First-principles data

LDA gives WCo2Al (Fm-3m, no. 225) a net spin moment of 0.36 Bohr magnetons per atom. TPSS gives MnFePtNi (Pmmm, no. 47) (at 1.5 GPa) a net spin moment of 0.00 Bohr magnetons per atom.